Simulation summary

When the reaction [C4H9O3P]H* + RuO4 → [C4H9O3P]ORuO2(OH)* at a full inhibitor layer of butylphosphonic acid (bound by BuPO3H2 + OH* → PC4H10O3* + H2O; 0.7 per nm²) on methylated amorphous SiO2 (a model of SiOCH), with 2.8 Si-CH3 and 1.4 OH per nm² (1.45 nm² cell) is calculated with rev-vdW-DF2//r2SCAN+rVV10 (remark: not checked against measurements; one patch of a glass that a learned potential made; the slab may have a lower form), the transition-state energy relative to the separated reactants is 0.65 eV, the activation energy from the adsorbed state is 0.97 eV and the reaction energy to the adsorbed products, relative to the separated reactants is -1.17 eV.